Calculated properties

[HSE06] rhombohedral LaAlO3 in R-3c, Pd on La's site: shortest Pd–O bond length, q = -2 = 2.32 Å, distance of the Pd atom from the lattice site, charge -2 = 0.38 Å, shortest Pd–O bond length, q = -3 = 2.66 Å, distance of the Pd atom from the lattice site, charge -3 = 0.04 Å